Computed values

Task: estimate the r2SCAN+rVV10 result for a cubic V(110)/hexagonal WC(10-10) junction.
Answer: work of separation W_sep 7.07 J/m^2, minimum atom–atom distance between film and substrate 1.87 Å and contact potential difference -0.473 eV

Task: estimate the r2SCAN+rVV10 result for a hexagonal Ti2AlC(0001)/cubic ZrRu(110) junction, lattice match 4.
Answer: work of separation W_sep 4.17 J/m^2, minimum atom–atom distance between film and substrate 2.54 Å and contact potential difference 0.524 eV

Q: What does r2SCAN+rVV10 with HSE06 band edges give for R-3m LiRhO2(0001) on Pnma YCrO3(110)?
A: The valence band offset ΔEv (positive if lower in the substrate) is 1.06 eV and the conduction band offset ΔEc (positive if lower in the substrate) is 0.0112 eV.

Q: What does r2SCAN+rVV10 give for a cubic PdCu3(100)/cubic BaSnO3(100) junction?
A: The minimum atom–atom distance between film and substrate is 2.07 Å and the dipole-induced potential shift at the interface is 0.591 eV.

Task: estimate the r2SCAN+rVV10 with HSE06 band edges result for R-3m Ba3V2O8(0001) on P21/c SrBiO3(011).
Answer: valence band offset ΔEv (positive if lower in the substrate) -2.35 eV and conduction band offset ΔEc (positive if lower in the substrate) 1.91 eV

Task: estimate the r2SCAN+rVV10 with HSE06 band edges result for I-42d SiO2(100) on P-4m2 InGaAs2(100) [zincblende (110)].
Answer: valence band offset ΔEv (positive if lower in the substrate) -4.35 eV and conduction band offset ΔEc (positive if lower in the substrate) 2.92 eV

Task: estimate the r2SCAN+rVV10 result for a PbI2/SnS2 heterobilayer.
Answer: interlayer binding energy 9.93 meV Å⁻², interlayer distance d 3.57 Å and interface dipole (ID) -0.0451 eV

Task: estimate the r2SCAN+rVV10 result for the interface between Ag(111) and CaO(001) (rock salt type).
Answer: equilibrium interfacial distance d0 2.83 Å

Q: What does r2SCAN+rVV10 with HSE06 band edges give for In(101) on LaAlO3(10−10) (rhombohedral perovskite structure)?
A: The Schottky barrier height for electrons is 1.37 eV.

Q: What does r2SCAN+rVV10 give for the interface between W(110) and Ti-terminated Ti2AlN(0001) (211 MAX type)?
A: The work of separation W_sep is 6.26 J/m^2, the min(W_sep, 2γ_metal) is 6.26 J/m^2, the angle of contact is 53.2 degrees and the equilibrium interfacial distance d0 is 2.33 Å.

Task: estimate the DFT (r2SCAN) result for a CuTl electrode on a-HfO2 (remark: a learned potential made the glass).
Answer: Φm of the separated electrode 3.58 eV and work of separation W_sep without relaxation 0.312 J/m^2

Task: estimate the r2SCAN+rVV10 with HSE06 band edges result for a tetragonal MoSi2(101) contact to cubic La2Hf2O7(110), lattice match 2 (remark: this method failed a lab check: a barrier's change between two metals on one substrate).
Answer: Schottky barrier height for electrons 2.41 eV and Schottky barrier height for holes 3.50 eV

Q: What does r2SCAN+rVV10 with HSE06 band edges give for tetragonal PbTiO3(210)/orthorhombic LaScO3(111)?
A: The valence band offset ΔEv (positive if lower in the substrate) is 0.581 eV and the conduction band offset ΔEc (positive if lower in the substrate) is -2.40 eV.

Task: estimate the r2SCAN+rVV10 result for a hexagonal MgB2(0001)/orthorhombic V2MoO8(010) junction.
Answer: minimum atom–atom distance between film and substrate 1.94 Å and dipole-induced potential shift at the interface -2.41 eV

Task: estimate the r2SCAN+rVV10 with HSE06 band edges result for cubic RbCl(110)/cubic Ge(110), lattice match 2.
Answer: valence band offset ΔEv (positive if lower in the substrate) -4.51 eV and conduction band offset ΔEc (positive if lower in the substrate) 1.11 eV

Q: What does r2SCAN+rVV10 give for Fm-3m Al(111) on Pnma BiF3(100) (remark: this method failed a lab check: work of separation)?
A: The work of separation W_sep is 1.15 J/m^2.

Task: estimate the r2SCAN+rVV10 with HSE06 band edges result for tetragonal InGaP2(112) [zincblende (110)]/cubic TlBr(110).
Answer: valence band offset ΔEv (positive if lower in the substrate) 1.18 eV and conduction band offset ΔEc (positive if lower in the substrate) 1.11 eV

Task: estimate the r2SCAN+rVV10 result for a cubic V(110)/cubic Cu(111) junction, lattice match 2.
Answer: work of separation W_sep 4.08 J/m^2, minimum atom–atom distance between film and substrate 2.41 Å and contact potential difference -0.109 eV

Task: estimate the r2SCAN+rVV10 result for a cubic V(100)/cubic YSb(100) junction.
Answer: work of separation W_sep 2.84 J/m^2, minimum atom–atom distance between film and substrate 2.85 Å and contact potential difference -0.337 eV

Task: estimate the r2SCAN+rVV10 result for a hexagonal Ru(10-10)/orthorhombic GeF2(101) junction (remark: this method failed a lab check: work of separation).
Answer: work of separation W_sep 1.69 J/m^2

Task: estimate the DFT (r2SCAN) result for Si1 Y2 (Cmcm, #63).
Answer: total magnetic moment per atom 0.00 μ_B/atom

Task: estimate the r2SCAN+rVV10 result for a trigonal BaMg2P2(10-11)/cubic PbS(100) junction.
Answer: work of separation W_sep 0.861 J/m^2, minimum atom–atom distance between film and substrate 2.52 Å and dipole-induced potential shift at the interface -1.04 eV

Task: estimate the r2SCAN+rVV10 with HSE06 band edges result for a tetragonal Ta2Si(101) contact to orthorhombic AgCuS(010) (remark: this method failed a lab check: a barrier's change between two metals on one substrate).
Answer: Schottky barrier height for electrons 0.710 eV and Schottky barrier height for holes 0.419 eV

Q: What does HSE06 with r2SCAN's spin-orbit shift give for CF on HfNI?
A: The computed band gap of the bottom layer is 1.37 eV and the computed band gap of the top layer is 4.91 eV.

Q: What does r2SCAN+rVV10 give for a cubic Li(110)/cubic TbZn(110) junction?
A: The work of separation W_sep is 1.48 J/m^2, the minimum atom–atom distance between film and substrate is 2.78 Å and the contact potential difference is -0.460 eV.

Q: What does DFT (r2SCAN) give for the (3 1 2) surface of Cu3 Fe1 S4 (I-42m, #121)?
A: The E_surf is 0.66 J/m^2.

Q: What does DFT (r2SCAN) give for N8 Ti3 Y5 (R-3m, #166)?
A: The shear modulus G is 145 GPa and the elastic modulus (E) is 352 GPa.

Q: What does r2SCAN+rVV10 give for a tetragonal Si3Ge(210) [diamond structure (310)]/rhombohedral RbTmS2(10-14) junction?
A: The work of separation W_sep is 0.687 J/m^2, the minimum atom–atom distance between film and substrate is 2.21 Å and the dipole-induced potential shift at the interface is 1.59 eV.

Task: estimate the r2SCAN+rVV10 result for a monoclinic Bi2Se3O10(100)/rhombohedral BiAlO3(11-20) junction.
Answer: minimum atom–atom distance between film and substrate 1.76 Å

Task: estimate the r2SCAN+rVV10 result for an orthorhombic BaI2(100)/tetragonal CaMoO4(001) junction.
Answer: work of separation W_sep 0.353 J/m^2, minimum atom–atom distance between film and substrate 2.89 Å and dipole-induced potential shift at the interface 0.753 eV

Task: estimate the r2SCAN+rVV10 with HSE06 band edges result for orthorhombic YF3(010)/cubic CsPbBr3(100).
Answer: valence band offset ΔEv (positive if lower in the substrate) -5.69 eV and conduction band offset ΔEc (positive if lower in the substrate) 3.60 eV

Task: estimate the r2SCAN+rVV10 result for a GaS/MoxW1−xTe2 (x = 0.5) heterobilayer.
Answer: interlayer binding energy 14.5 meV Å⁻², interlayer distance d 3.72 Å and interface dipole (ID) -0.0324 eV